DFT results

O vacancy near the interface of SiO2 on Si-strained Si0.75Ge0.25(001), 5.7 Å into the amorphous SiO2 from interface 1, total charge 0, reaction: Si-Si + HF → Si-F + H-Si by HISS (remark: one path at one site in one model; an end point may not be fully relaxed; not checked against measurements) -> reverse barrier 4.35 eV
Si(OH)F2-NHSiH3 + NH4⁺/HF2⁻ reaction in water (Si–N cleavage, silicon nitride cluster model), 3 more waters included explicitly, 1 mol dm⁻³ etchant with its components already associated, proceeds associatively by ωB97M-V/C-PCM//B3LYP-D4 (remark: this method missed its lab check; the change with temperature is unreliable; ωB97M-V's Si-N barriers are far below those from measured etch rates) -> log10 of the Eyring rate per bond in s⁻¹ (80 °C, 1 mol/L of preassociated etchant) 6.8
freestanding anatase-phase (I41/amd) TiO2 nanosheet with (110) faces and 12 cation layers, with 3 adsorbed H2O per face in a 25 Å² surface unit cell by r²SCAN+rVV10 (remark: not checked against measurements; these methods wrongly put other TiO2 phases below rutile) -> energy relative to the bulk rutile (P42/mnm) phase and free H2O at 0 K -207.7 meV per cation, energy of the crystal that it was cut from relative to the bulk rutile (P42/mnm) phase -4.3 meV per cation
reaction Ru(CH2CHCHCH2)(PhEt)* → Ru(CH2CHCHCH2)* + PhEt* on Ru(10-15) precovered with 5.9 CO per nm², 1.69 nm² cell, PhEt: ethylbenzene by RPBE//rev-vdW-DF2 (remark: an adsorbed state may be short-lived; the saddle is mainly another motion than the bond's breaking) -> activation barrier from the adsorbed reactant 0.06 eV
pristine W(110), band of the C-O stretch of O bonded to C and two W (the higher in wavenumber of 2 such; one mode per cell) at the reacting site after the step Mo(CO)6 → Mo(CO)5* + CO*, cell area 1.1 nm² by r²SCAN+rVV10 (remark: not checked against measurements; the product may have lower forms) -> infrared intensity (per cell, field normal to the surface) 7.8 km/mol
Mn-doped 2H-WSe2 (P63/mmc) with 4.17% of W sites substituted (6.7×10²⁰ cm⁻³), bulk, supercell with neutral dopants, fixed undoped r2SCAN+rVV10 lattice, Wyckoff site symmetry mm2, spin-orbit coupling omitted by LAK on r²SCAN+rVV10 geometries (remark: not checked against measurements; another form is close in energy, and other methods may prefer it) -> shift on doping of the lowest level into which the conduction band edge splits (majority spin) 0.014 eV, spectral weight of the lowest level into which the conduction band edge splits (majority spin) 44 %, shift on doping of the second-lowest level into which the conduction band edge splits (majority spin) 0.079 eV, spectral weight of the second-lowest level into which the conduction band edge splits (majority spin) 13 %, shift on doping of the third-lowest level into which the conduction band edge splits (majority spin) 0.139 eV, spectral weight of the third-lowest level into which the conduction band edge splits (majority spin) 11 %
Ir(111) slab with a p(2×2) array of O adatoms in threefold fcc positions (¼ monolayer), C atom (bonded to O and Co; one of 2 alike) of intact adsorbed Co(CO)3(NO), surface concentration Γ = 0.98 nm⁻² by PBEsol ΔSCF on r²SCAN+rVV10 geometries (remark: not checked against measurements; partly dissociated, with a bond stretched by over 18%; at best metastable, as a reacted form is lower) -> core-level C 1s binding-energy shift (relative to C bonded to O and Co in gaseous Co(CO)3(NO), after adding the adsorbate-free surface's work function) -2.04 eV
zincblende GaAs (F-43m), interstitial tantalum atom (Ta_i), charge state +2, 3 unpaired electrons, free-carrier scattering neglected, defect concentration 1 × 10²⁰ cm⁻³ by HSE06 (partly with r²SCAN force constants) + T-matrix and Boltzmann transport (remark: the same calculation in r2SCAN missed its lab check on dopants that give free carriers; the defect's scattering is probably a little low; leaves out scattering by the defect's spin or reorientation) -> lattice thermal conductivity at 300 K (with only the defect's force-constant change, as if it had no mass) 28.7 W/(m K)
Ga7AlAs8 (F-43m), interstitial Ag, an ordered alloy, with the pure elements as reservoirs by rev-vdW-DF2 with HSE06 band edges (remark: a lower state may be missing; not checked against measurements) -> formation energy with Fermi level in mid gap 2.04 eV, most stable charge with Fermi level in mid gap 1 e
reaction AlI3* → AlI2* + I* on Al-terminated γ-TiAl(110) precovered with 4.4 N(CH3)2 per nm², surface cell area 1.37 nm² by harmonic transition-state theory on r²SCAN+rVV10//rev-vdW-DF2 (remark: the same calculation in rev-vdW-DF2 missed its lab check on clean surfaces' barriers; the saddle has no imaginary mode on a rigid slab; the layer rearranges into a higher form than its reference, and a lower one may exist; any barrier to entering the layer is left out; the slab's lower magnetic state isn't used; may be too fast, as any rise to the separated fragments isn't counted) -> log10 of the reaction probability per collision from the gas (300 °C, if the layer doesn't block it) -7.2
4H-SiC (P63mc), S on Si's site, 4H polytype, charge -1, spin 1/2, on the quasi-cubic site of Si, about Cs symmetry, nucleus: Si with 4 C at 1.88 to 1.89 Å, 3.47 Å from the atom with the most spin, mean of 2 alike by PBEsol on HSE06 geometries -> net spin on the atom (in its Voronoi cell) 0.003 electrons
Ga–Sb bond cleavage in Ga(OH)2(H2O)-SbH2 (a cluster model of GaSb) by HBr in aqueous solution, 3 additional explicit water molecules, 1 M preassociated etchant, incoming ligand binds to the metal first by B3LYP-D4/C-PCM (remark: this method missed its lab check; the metal has fewer neighbors than in many solids, so may react far more easily than its film; the metal may hold too few waters; ωB97M-V's barriers on metals are below measured ones) -> Gibbs energy rise at 25 °C (between the two points that set ωB97M-V's barrier) 104.0 kJ/mol
one H atom on free-standing graphene with a divacancy whose 4 rim atoms are replaced by O, where it lands by HSE06-D3(BJ) on r²SCAN+rVV10 geometries -> net spin moment 1 μB
amorphous oxide with a metal composition of In:Ga:Zn = 5:1:6, O atom (bonded to 4 In; 3.17 Å from the defect) at an O vacancy (charge 0; the missing O was bonded to 2 In and 2 Zn; nearest metals In at 1.7 Å, Zn at 1.7 Å, In at 2.4 Å, Zn at 2.7 Å and Zn at 3.1 Å) by r2SCAN meta-GGA (remark: such values missed their lab check; a learned potential made the glass) -> quadrupole coupling C_Q of ¹⁷O -3.44 MHz, field-gradient asymmetry η 0.65
elementary step SiH3N(CH3)2* → N(CH3)2* + SiH3* on the Si-terminated tetragonal WSi2(112) slab bearing 6.4 Br per nm², surface cell area 1.24 nm² by harmonic transition-state theory on r²SCAN+rVV10//rev-vdW-DF2 (remark: the same calculation in rev-vdW-DF2 missed its lab check on clean surfaces' barriers; the layer has a lower arrangement that the search missed; the surface itself rearranges; may be too fast, as any rise to the separated fragments isn't counted) -> log10 of the reaction probability per collision from the gas (300 °C, if the layer doesn't block it) -18.6
NiF2 (110) surface, reaction NiBr* + F* → Ni vacancy + NiFBr(g) at a top Ni atom (originally bonded to 5 F), 1.20 nm² surface cell by r²SCAN+rVV10 (remark: not checked against measurements; a state may be metastable) -> desorption energy of the etch product 4.93 eV
amorphous gallium zinc oxide with an atomic Ga:Zn ratio of 1:1, O atom (bonded to 2 Ga and 1 Zn; to 2 Ga without the defect; 3.82 Å from the defect) at an O vacancy holding one H (charge -1; as H on metal; the missing O was bonded to 2 Ga and 1 Zn; nearest metals Ga at 1.8 Å, Ga at 1.8 Å, Zn at 2.4 Å, Zn at 3.0 Å and Zn at 3.3 Å) by r2SCAN meta-GGA (remark: not checked against measurements; a learned potential made the glass; metals trap two of the electrons; without the cell's charged background, about 0.2 eV higher per unit of positive charge; with the core hole its sign may differ) -> initial-state O 1s binding-energy shift (relative to its element's mean in the defect-free film) -0.15 eV, initial-state O 1s binding-energy shift (relative to the same atom without the defect) 0.69 eV
oxygen vacancy (V_O) in amorphous indium gallium zinc oxide with In:Ga:Zn = 1:1:2, averaged over sites by DD-PBE0 + transition-state theory with r²SCAN prefactors (remark: a learned potential made the glass; not checked against measurements; leaves out hops that are too fast for the theory, which lowers the mean) -> log10 of the lowest-barrier hop's rate per second (charge +2, the vacancy moves, at 400 °C) 7.9
sphalerite-type CdTe, fluorine substituting for tellurium (F_Te), charge +1, atom: Te with 4 Cd at 2.76 to 2.87 Å, 5.4 Å from the defect by r²SCAN ΔSCF (remark: such values missed their lab check, which had only other elements) -> core-level Te 3d binding-energy shift (relative to the perfect crystal) 0.37 eV, initial-state part of the Te 3d shift (relative to the perfect crystal) 0.37 eV, final-state (screening) part of the Te 3d shift (relative to the perfect crystal) 0.00 eV
InAs (F-43m), decohesion between adjacent (100) planes, complementary In- and As-terminated surfaces, initial interplanar distance 1.53 Å at the cleavage plane by PBEsol on rescaled r²SCAN geometries (remark: not checked against measurements; may be of another magnetic state; may depend on the slab's thickness) -> rigid work of separation (both faces together, unrelaxed) 2.92 J/m²
bare Pt(111), C atom (in C2H5; bonded to 3 H and C) of the adsorbed product of the step ZnEt2 → ZnEt* + Et*, coverage 0.94 per nm² by r²SCAN on r²SCAN+rVV10 geometries (remark: the program warned about the relaxation's electronic state; the product may have lower forms) -> Bader charge of C (ground state) -0.04 e, Bader charge of C (with the core hole, counting its charge) -1.13 e, adsorbate's gain of Bader electrons with the core hole (which overstates the charge transfer) 0.50
SiCl3CH3* dissociation to CH3* and SiCl3* on the mixed Ni/Si termination of NiSi(010) (b < a < c setting) by RPBE//rev-vdW-DF2 (remark: not checked against measurements) -> reaction energy (each species adsorbed separately) -0.47 eV
Ca-doped polar orthorhombic ZrO2 (Pca2₁) with Ca on 6.25% of cation sites and charge-compensating vacancies on 3.12% of O sites, (001) film, in-plane biaxial strain 0%, a single quasi-random Zr30Ca2O62 configuration by GGA-PBEsol (remark: not checked against measurements; the polar phase is strongly distorted) -> mean static permittivity (at fixed strain) 31.4, static permittivity normal to the film (at fixed strain) 38.7, mean optical permittivity 5.37, static permittivity along the long axis a (at fixed strain) 24.5, static permittivity along b (at fixed strain) 31.0, static permittivity along the polar axis c (at fixed strain) 38.7
amorphous HfO2/amorphous Al2O3 heterostructure, O atom (bonded to 2 Al at 1.85 to 2.04 Å and 1 Hf at 2.19 Å; 2.3 Å from the defect's centre; 1.2 Å into the amorphous Al2O3 from the interface) at an O vacancy (charge +2; 0.5 Å into the amorphous Al2O3 from the interface) in a stack by r²SCAN ΔSCF on HSE06 geometries (remark: atoms' shifts narrowly missed their lab check; one small model of the interface; includes a wider rearrangement of the stack) -> core-level O 1s binding-energy shift (relative to the mean line inside the amorphous Al2O3 without the defect) 0.99 eV
layered hexagonal (held flat) Zn0.67Mg0.33O with Sr on 4.17% of the cation sites, stress-free, one quasi-random Zn30Mg16Sr2O48 cell by DFT-LDA (remark: not checked against measurements) -> lattice constant a 3.434 Å, lattice constant c 4.349 Å
amorphous In-Ga-Zn oxide (In:Ga:Zn = 1:3:2), metal atom (of those within 4 Å) whose 1s level changes most at interstitial H (charge +1) by r²SCAN ΔSCF (remark: not checked against measurements; a learned potential made the glass; some sites include a lasting rearrangement of the glass) -> scatter (1σ) of the core-level Ga 2p binding-energy shift (over 15 sites where that is Ga) 0.23 eV, scatter (1σ) of the core-level In 3d binding-energy shift (over 5 sites where that is In) 0.22 eV, scatter (1σ) of the core-level Zn 2p binding-energy shift (over 15 sites where that is Zn) 0.28 eV
clean GaP (001) 2×4 mixed-dimer structure, reaction H2S(g) → SH* + H* (dissociative adsorption; SH goes to the Ga atom and H to the P atom) at the two atoms of one dimer (bare Ga and bare P), 2.36 nm² supercell by r²SCAN+rVV10 (remark: charges from the smooth valence density) -> total Bader charge of the atoms that came from the gas (at the transition state) -0.15 e, total Bader charge of the atoms that came from the gas (with the products adsorbed) -0.90 e
Si–Ge bond cleavage in Si(GeH3)(SiH3)(OH)-GeH3 (a cluster model of SiGe) by HF in aqueous solution, extra explicit waters: 3, etchant: 1 M, mechanism: associative, path: alternative to the lowest found by PBE0-D3(BJ)/SMD//B3LYP-D4 (remark: this method missed its lab check; rough, as a constrained structure stands in for a saddle; ωB97M-V's barriers for Ge and SiGe are far above those from measured etch rates) -> Gibbs energy barrier at 25 °C (largest rise from the reactants or any minimum reached first) 79.6 kJ/mol
β-Si3N4(0001) with NH2 and NH coverages of 6.0 and 6.0 nm⁻², band of the rock of NH2 bonded to Si (2 modes per cell) at the reacting site before the step N-H* + SiMe3Cl → N-SiMe2Cl* + CH4, cell area 1.5 nm² by r²SCAN+rVV10 (remark: not checked against measurements; less sure, as it couples to atoms that were held) -> infrared intensity (per cell, field normal to the surface) 6.1 km/mol
Ga on Al's site near the interface of amorphous Al2O3 on amorphous InGa3Zn2O8, 0.8 Å into the amorphous Al2O3 from interface 1, at a site bonded to 6 O by HISS (remark: one site in one model; shallow levels aren't counted) -> stable charge across the gap of amorphous InGa3Zn2O8 0.00 e
SiH2I on silicon-terminated tetragonal MoSi2(112) with a pre-existing C6H6 coverage of 1.8 per nm², surface cell area 1.65 nm² by RPBE//rev-vdW-DF2 (remark: the same calculation in rev-vdW-DF2 missed its lab check on clean surfaces) -> formation energy (against SiH4(g), HI(g) and H2(g)) -0.77 eV
the reaction AlCpCl2* → AlCpCl* + Cl* on Al-terminated NiAl(100) by harmonic transition-state theory on r²SCAN+rVV10//rev-vdW-DF2 (remark: the same calculation in rev-vdW-DF2 missed its lab check on barriers; an adsorbate's ring lies on the surface, and has nearly left its metal) -> log10 of the forward rate constant in s⁻¹ (200 °C) 9.1, log10 of the forward rate constant in s⁻¹ (300 °C) 9.7, log10 of the forward rate constant in s⁻¹ (400 °C) 10.2, log10 of the backward rate constant in s⁻¹ (300 °C, per site at unit coverages) 7.3